First-principles data

According to GGA-PBEsol, Ga5N6Sc [Cm, #8] has a volume of 11.8 Å³ per atom.